compound  symmetry  system  theory  remark  result
monoclinic Cd2 Hg2 Mg1 Te5  Cm  -  DFT-r2SCAN  -  theoretical widest DOS gap near the Fermi level E_F 0.755 eV; theoretical E_LUMO − E_HOMO 0.755 eV
tetragonal Ba1 Ir1 Rh1 Sn2  I-4m2  Sr at the Ba position, 1 in 5  DFT-r2SCAN  -  ΔE_sub 0.06 eV
Sr2Zn4AlSn3  C222  Ga substituting for Zn (site 2 of 3), 1 in 12  DFT-HSE06  -  ΔE_sub 0.20 eV
Hf2Zr2S5Te3  -  Cl substituting for S (site 3 of 5) in a sheet, 1 in 15  DFT-PBEsol  -  WF 4.89 eV
rhombohedral Ag1 Au3 Sn3  R-3  -  DFT-PBEsol  -  volume 22.9 Å³ per atom
6H-zinc(II) sulfide  -  Sc at the Zn position (site 2 of 3), 1 in 18  DFT-PBEsol  doubtful: the moment doesn't fit the electron count, so bands are partly filled on this k-mesh  net spin magnetic moment per cell 0.875 μB; maximum spin magnetic moment on a single atom 0.501 μB
LuBiO4  P21/c  -  DFT-PBEsol  doubtful  m_h* (harmonic average over directions) 3.783 mₑ
hexagonal La1 Mg1 Zn1  P-62m  (10-10) slab, 6.4 Å film  DFT-HSE06  doubtful  DOS near E_F (about ±0.2 eV) 0.837 states/eV per atom
trigonal Al3 Cu2  P-3m1  Pb at the Cu position, 1 in 12  BLYP  doubtful: it includes the strain energy of another functional's geometry  ΔE_sub 2.57 eV
orthorhombic Cu1 P1 Se1  Pnma  (001) slab, 8.0 Å film  HISS  doubtful: it includes the strain energy of another functional's geometry  E_surf 1.24 J/m^2
trigonal Al1 Co1 Cu1  P3m1  -  DFT-PBEsol  -  DOS near E_F (about ±0.4 eV) 0.843 states/eV per atom; DOS spin polarization near E_F -36.77 %; maximum spin magnetic moment on a single atom 0.951 μB
rhombohedral K1 Sc1 Se2  R3m  (11-20) slab, 17.7 Å film  optB88-vdW  doubtful: it includes the strain energy of another functional's geometry  E_surf 0.63 J/m^2
Sc2Ga2Al  P4/mbm  neutral Ga vacancy, 30-atom cell  MS-B86bl  -  DOS near E_F (about ±0.4 eV) 0.468 states/eV per atom
tetragonal magnesium carbodiimide (MgCN2)  I-42d  (110) slab, 15.8 Å film  DFT-HSE06  doubtful: the cells may differ in a second way, such as a distortion that only some of them made, so their differences needn't come from the stated change  theoretical band-gap energy 5.34 eV
hexagonal Al3 Cu2 Pt1 Zr3  P-62m  (10-10) slab, 22.7 Å film  DFT-HSE06  doubtful: it includes the strain energy of another functional's geometry  E_surf 2.18 J/m^2
tetragonal Ca1 Ga4 Ti2  I4/mmm  neutral Ti vacancy defect, 28-atom cell, from the pure elements  PET-MAD-S 1.6 (machine-learned potential)  -  energy of formation 1.80 eV